crystal	symmetry	functional	bulk modulus K [GPa]
Cu2FeSc2RhO7	R3m	r2SCAN+U	175
cubic Nb₃Fe₃C	Fd3̄m	DFT-PBEsol	263
triclinic Cu₂FeRh₃O₇	P1̄	r2SCAN+U	119
rhombohedral BaCa₂(AsO₄)₂	R3̄	DFT-r2SCAN	88
orthorhombic Ni₂ZnB₂	Cmmm	DFT-r2SCAN	200
LiMg3BiTe2	Pmn21	r2SCAN+rVV10	37
orthorhombic BaY₂Te₄	Pnma	DFT-r2SCAN	42
B2 TiBe	-	DFT-PBEsol	132
cubic TlRuO₃	Fd3̄m	DFT-r2SCAN	125
orthorhombic CdMn₃Ti₂O₈	Imm2	r2SCAN+U	150
rhombohedral NaGaSn₇	R3m	r2SCAN+rVV10	43
alpha-Fe₂O(PO₄)	-	r2SCAN+U	139
trigonal Mg₆Ti₈N₇	P3̄m1	DFT-PBEsol	109
Ti3O4	Pmmm	r2SCAN+U	172
hexagonal CaMnSn	P6̄2m	DFT-r2SCAN	51
cubic CaCu₃Al₂Os₂O₁₂	Pn3̄	r2SCAN+U	231